rutile TiO2 with 1 Mg for Ti and 1 W for Ti in 16 formula units (lowest arrangement found, stress-free, space group Fmm2, the ideal rutile cell's axes a ≤ b) was studied in DFT-PBEsol (remark: the same calculation in r2SCAN+rVV10 missed its lab check; functionals disagree on how polar it is; the cell is polar, so this may be a frozen ferroelectric's response; undoped rutile TiO2 comes out much too soft), where its ω_soft (E ∥ a) equals 34 cm⁻¹, its ω_soft (E ∥ b) equals 34 cm⁻¹, its soft-mode frequency along the c axis equals 50 cm⁻¹, its relative contribution of the soft mode to the lattice dielectric constant along a equals 0.44, its b-axis soft-mode contribution normalized to the b-axis ionic dielectric constant equals 0.44 and its Δε_soft/ε_ion along c equals 0.62. Within DFT (LDA), the perovskite phase of PbTiO3 (P1 film in (110) orientation, strained +2% along both in-plane directions, a ≤ b in the pseudocubic basis) (remark: the same calculation in r2SCAN+rVV10 missed its lab check; the cell is polar, so this may be a frozen ferroelectric's response; one mode may be slightly unstable; r2SCAN+rVV10 missed a lab check of how strain shifts anatase's soft mode) is found to have an ω_soft (E ∥ a) of 40 cm⁻¹, an ω_soft (E ∥ b) of 40 cm⁻¹, a soft-mode frequency along the c axis of 40 cm⁻¹, a relative contribution of the soft mode to the lattice dielectric constant along a of 0.47, a b-axis soft-mode contribution normalized to the b-axis ionic dielectric constant of 0.69 and a Δε_soft/ε_ion along c of 0.89.